According to r²SCAN+rVV10, a top Ga atom (originally bonded to 6 F) carrying 3 CH3 (the surface has 3 F fewer) on sixfold-coordinated site on GaF₃(011̄2) (in-plane supercell area: 2.01 nm2) (remark: a state may be metastable) has a Bader charge of the Ga atom of 1.54 e, an overall QTAIM (Bader) charge of the ligands of -0.83 e, an outward shift of the Ga atom of 1.67 Å, a smallest bond length linking the gallium atom to the surface of 1.93 Å and a residual coordination number of the Ga atom to the surface of 1.
At the r²SCAN+rVV10 level, a top Ga atom (originally bonded to 3 F and 2 O) carrying 2 Cl (the surface has 2 F fewer) on fluorinated β-Ga₂O₃(010) with 11.6 F/nm² (in-plane supercell area: 1.37 nm2) (remark: a state may be metastable; the surface is metastable, as it has a lower form) shows a Bader charge of the Ga atom of 1.93 e, an overall QTAIM (Bader) charge of the ligands of -1.06 e, an outward shift of the Ga atom of 0.05 Å, a smallest bond length linking the gallium atom to the surface of 1.85 Å and a residual coordination number of the Ga atom to the surface of 3.
According to r²SCAN+rVV10, a top Ga atom (originally bonded to 3 N and 3 F) on GaN(0001), with three F for every four top Ga atoms (in-plane supercell area: 1.40 nm2) (remark: the polar slab has an unscreened field) has a Bader charge of the Ga atom of 1.90 e and a smallest bond length linking the gallium atom to the surface of 1.98 Å.
According to r²SCAN+rVV10, a neutral Ga atom on Si's site in (0001)-oriented 4H-SiC with its surface capped by H atoms (computational cell spanning 0.98 nm^2) (remark: charges from the smooth valence density) has a Bader charge of the Ga atom (in the top atomic layer) of 1.17 e and a Bader charge of the Ga atom (in the top atomic layer, without that site's H) of 1.21 e.